Computed values

According to DD-RSH-CAM, the fluorine vacancy in Ca5B3O9F (Cm) has a (1+/0) CTL above the VBM of 5.14 eV, a (1+/0) CTL below the CBM of 3.22 eV, a (0/1−) CTL above the VBM of 6.77 eV and a (0/1−) CTL below the CBM of 1.58 eV. At the r2SCAN with HSE06 band edges level, the oxygen vacancy in Cu2CaO4 (I4_1/a) (remark: further charges may be stable) shows a (2+/1+) CTL above the VBM of 0.72 eV, a (2+/1+) CTL below the CBM of 1.55 eV, a (1+/0) CTL above the VBM of 1.76 eV and a (1+/0) CTL below the CBM of 0.51 eV. According to HSE06 hybrid DFT, nitrogen substituting for oxygen in AlLa3O6 (Cmc2_1) (site 4a at 0 0.45 0.69) (remark: further charges may be stable) has a (3+/2+) CTL above the VBM of 1.34 eV, a (3+/2+) CTL below the CBM of 4.46 eV, a (2+/1+) CTL above the VBM of 1.69 eV, a (2+/1+) CTL below the CBM of 4.10 eV, a (1+/0) CTL above the VBM of 1.83 eV and a (1+/0) CTL below the CBM of 3.97 eV. According to r2SCAN with HSE06 band edges, oxygen substituting for antimony in half-Heusler PtScSb has a (0/1−) CTL above the VBM of 0.02 eV, a (0/1−) CTL below the CBM of 0.92 eV, a (1−/2−) CTL above the VBM of 0.41 eV, a (1−/2−) CTL below the CBM of 0.52 eV, a (2−/3−) CTL above the VBM of 0.64 eV and a (2−/3−) CTL below the CBM of 0.30 eV. According to r2SCAN meta-GGA, lanthanum substituting for calcium in alpha-CaF2 has a (1+/0) CTL above the VBM of 7.37 eV. According to r2SCAN+rVV10 with HSE06 band edges, Cr on Cd's site in Cd4TeSe3 (Pmm2) (site 2h at 0.5 0.26 0.54) has a (1+/0) CTL above the VBM of 0.42 eV and a (1+/0) CTL below the CBM of 0.86 eV. According to r2SCAN+rVV10 with HSE06 band edges, gallium substituting for germanium in ordered GeSe0.875S0.125 (P-1) (site 2i at 0.35 0.46 0.12) has a (1+/0) CTL above the VBM of 0.30 eV, a (1+/0) CTL below the CBM of 1.11 eV, a (0/1−) CTL above the VBM of 0.42 eV and a (0/1−) CTL below the CBM of 0.99 eV. At the r2SCAN with HSE06 band edges level, the copper vacancy in ZnCu2SiTeS3 (Cm) shows a (0/1−) CTL above the VBM of 0.11 eV and a (0/1−) CTL below the CBM of 1.74 eV.